First-principles data

Compound	Space group	System	Theory	Remark	Result
Al5P2Sb3	No. 160	(11-20) surface plane, thickness t = 4.2 Å	hybrid DFT (HSE06)	-	calculated smallest direct gap 2.476 eV
LaYAg2	No. 225	substitutional Pt impurity at the Ag site (Pt_Ag), on 1 of 16 sublattice sites	r2SCAN+D3(BJ)-ATM	-	density of states within about 0.4 eV of the Fermi level 0.799 states/eV per atom
Ba3Bi4O12	No. 204	-	SG4	-	density of states within about 0.4 eV of the Fermi level 0.086 states/eV per atom
Nb2Mo2S7Se	No. 8	-	r2SCAN+D3(BJ)	-	density of states within about 0.4 eV of the Fermi level 0.470 states/eV per atom
SiGe	Fmmm	(100) surface, 13.7 Å film, hydrogen-capped	r2SCAN+SOC	-	electron affinity 3.7 eV
Co2Pd	No. 189	-	PBEsol+DMFT	-	largest lasting moment of a d shell in the paramagnet 1.346 μB; largest instantaneous moment of a d shell 1.808 μB
Sc2Co3Al	No. 166	neutral B interstitial (B_i), 24-atom supercell, referenced to the pure elements	DFT (LDA)	doubtful: it includes the strain energy of another functional's geometry	defect formation energy -0.3 eV
CaMnRuSi2	No. 119	(100) surface plane, thickness t = 4.0 Å	BEEF-vdW	-	work function 3.7 eV
Ti3IrRh2	No. 123	(110) surface plane, thickness t = 8.2 Å	DFT (PBEsol)	-	work function 4.4 eV
Sc2CoSiGe	No. 12	-	r2SCAN+rVV10	-	density of states within about 0.2 eV of the Fermi level 0.576 states/eV per atom
KAcCl4	No. 123	substitutional Na impurity at the K site (Na_K), x_Na = 12.5%	hybrid DFT (HSE06)	-	lattice constant a 4.990 Å; lattice constant c 7.398 Å; mean distance from the doped site to its 8 nearest neighbours 3.123 Å; change in volume per atom -1.075 %
Ga4P3Sb	No. 156	neutral P vacancy (V_P) (site 1 of 3), 32 atoms/cell	PBE0	doubtful	net spin moment of the cell 0.500 μB; largest spin moment on one atom 0.131 μB